{"compound": "TaGeSb", "space_group": "P4/nmm", "method": "HSE06", "density of states within about 0.2 eV of the Fermi level [states/eV per atom]": 0.211, "shear modulus (Hill average) [GPa]": 94.27, "Young's modulus (Hill average) [GPa]": 231.9, "elastic constant C11 [GPa]": 240.1, "elastic constant C12 [GPa]": 93.37, "elastic constant C13 [GPa]": 76.56}
{"compound": "MgZn₃S₂Se₂", "space_group": "No. 160", "method": "PBEsol", "density of states within about 0.2 eV of the Fermi level [states/eV per atom]": 0.120}
{"compound": "Nb₂VMn", "space_group": "No. 225", "method": "PBEsol", "density of states within about 0.2 eV of the Fermi level [states/eV per atom]": 1.038, "mean Fermi velocity [10⁵ m/s]": 4.381, "shear modulus (Hill average) [GPa]": 53.98, "Young's modulus (Hill average) [GPa]": 149.3, "elastic constant C11 [GPa]": 348.7, "elastic constant C12 [GPa]": 144.3}
{"compound": "Zr₂VRh", "space_group": "No. 123", "method": "HSE06", "density of states within about 0.2 eV of the Fermi level [states/eV per atom]": 0.816, "mean Fermi velocity [10⁵ m/s]": 3.967, "elastic constant C11 [GPa]": 161.9, "elastic constant C12 [GPa]": 210.6, "elastic constant C13 [GPa]": 104.8, "elastic constant C33 [GPa]": 233.6}